First-principles data

[HSE06] diamond cubic elemental silicon, interstitial hydrogen atom paired with substitutional gold, charge +1, spin 1/2, about C1 symmetry, nucleus: Si with 3 Si at 2.32 to 2.39 Å and 1 Au at 2.36 Å, 4.01 Å from the atom with the most spin (remark: the isotropic part lacks core polarization): eigenvalue of A(²⁹Si) closest to zero = -0.51 MHz, intermediate-magnitude principal value of the ²⁹Si hyperfine tensor = -1.94 MHz, largest-magnitude principal component of A(²⁹Si) = -21.6 MHz
[RPBE//rev-vdW-DF2] dissociation of adsorbed (CH3)3CNH2 into adsorbed CH3C(CH2)(CH3)NH2 and H on NH-precovered Rh(111) (7.9 NH per nm²), slab cell with a surface area of 1.01 nm² (remark: the layer rearranges into a higher form than its reference, and a lower one may exist): transition-state energy referenced to the vapour-phase reactant = 3.04 eV
[HSE06] corundum (aluminium oxide), oxygen self-interstitial paired with an oxygen self-interstitial, most stable configuration of each charge state (remark: the supercell may bias an open shell's anisotropy; not checked against measurements): sensitivity of the defect formation energy to biaxial tensile strain in the (001) plane, charge state +2, electron chemical potential at the VBM = -449 meV/%, lowest slope of formation energy vs. tensile strain among defect orientations, uniaxial stress along [100], charge +2, Fermi level at the valence band maximum = -211 meV/%, max ∂E_form/∂ε for [100] uniaxial stress, tension positive, maximum taken over orientations, charge state q = +2, εF = VBM = -117 meV/%
[RPBE//rev-vdW-DF2] Mo(110) with adsorbed CH2CO (remark: the same calculation in rev-vdW-DF2 missed its lab check): adsorption energy E_ads (negative = bound) = -1.85 eV, formation energy referenced to gas-phase CH4, H2O and H2 = 2.10 eV
[LC-ωPBE-D3(BJ)/SMD//B3LYP-D4] rupture of the silicon–oxygen bond of the low-k organosilicate model compound Si(CH3)(OH)2-OSi(OH)3 by the combined action of HF and H3O⁺ in an aqueous medium, 3 more waters included explicitly, 1 mol dm⁻³ etchant with its components already associated, proceeds associatively (remark: this method missed its lab check): ΔG(isolated reactants → Si–O cleavage TS4) at 25 °C = 49.9 kJ/mol, Gibbs energy ΔG of the post-reactive complex relative to the reactants at infinite separation (25 °C) = 18.1 kJ/mol
[rev-vdW-DF2] cleavage of adsorbed NH2N into adsorbed NH2 and one N adatom on the N-terminated (10-11) face of epsilon-TaN: dTS(N–N) of the breaking bond = 1.83 angstrom, ν_imag of the transition state (magnitude, slab frozen) = 500 cm^-1, net charge on the adsorbate at the saddle point (Bader partitioning) = -1.21 e, zero-point energy contribution to the forward activation barrier = -0.09 eV
[r2SCAN+rVV10] OH-terminated α-cristobalite SiO2(101) with 4.9 OH nm⁻² as single silanols, reaction O-AlCl2* + OH → O-AlCl(OH)* + Cl (ligand's substitution by a radical; following O-H* + AlCl3 → O-AlCl2* + HCl; the grafted Al is bonded to one O and one OH of the surface), A_cell = 1.63 nm² (remark: not checked against measurements; an electron probably moves on adsorption; the surface has already gained unpaired spins): transition-state energy above the adsorbed reactants = 0.22 eV, overall activation energy (maximum energy increase from any state to any later state, including desorption) = 0.55 eV
[ωB97M-V/SMD//B3LYP-D4 with 12 explicit outer waters] [SiO2(OH)2]2- + C2H6O2 = [SiO2(C2H5O2)(OH)]2- + H2O (aqueous), ligand, in any protonation state: ethylene glycol (remark: not checked against measurements, and ωB97M-V/SMD's mean absolute error on binding constants is 1.8 log units): log K value for the reaction at 25 °C = 0.7, standard molar Gibbs energy of reaction at 25 °C = -3.8 kJ/mol
[HSE06 on r2SCAN geometries] amorphous Ga2O3, Ga atom (bonded to 4 O; 2.43 Å from the defect) at an O vacancy holding two H (charge +2; as one H on metal and a hydroxyl; the missing O was bonded to 3 Ga; nearest metals Ga at 1.8 Å, Ga at 1.9 Å, Ga at 2.4 Å, Ga at 3.1 Å and Ga at 3.5 Å) (remark: such values missed their lab check; a learned potential made the glass): quadrupole interaction constant C_Q of the ⁷¹Ga nucleus = -13.5 MHz
[LAK on r2SCAN geometries] non-crystalline In–Ga–Zn oxide with [In]:[Ga]:[Zn] = 1:1:2, O atom (bonded to 2 In and 2 Zn; 2.85 Å from the defect) at interstitial H (charge -1; as a hydroxyl; nearest metals Zn at 2.5 Å, Zn at 2.6 Å, Ga at 2.9 Å, In at 3.4 Å and Ga at 3.5 Å) (remark: such values missed their lab check; a learned potential made the glass; metals trap two of the electrons, and in HSE06 such forms are almost never as stable as charge +1): ¹⁷O quadrupole coupling C_Q (eQV_zz/h) = 1.58 MHz
[ωB97M-V//ωB97X-D3(BJ)] gas-phase formation of HfClI3 and HI from HfI4 and HCl by protonolysis: ratio of the Eckart tunneling-corrected to the uncorrected rate constant for the highest TS at 100 °C = 1.2, ratio of the Eckart tunneling-corrected to the uncorrected rate constant for the highest TS at 200 °C = 1.1, ratio of the Eckart tunneling-corrected to the uncorrected rate constant for the highest TS at 300 °C = 1.1, ratio of the Eckart tunneling-corrected to the uncorrected rate constant for the highest TS at 400 °C = 1
[ωB97M-V//ωB97X-D3(BJ)] gaseous CHFBr, name: bromofluoromethyl radical: E(cation//cation) − E(cation//neutral) = -0.80 eV, energy of the optimised anion relative to the vertically formed anion = -1.11 eV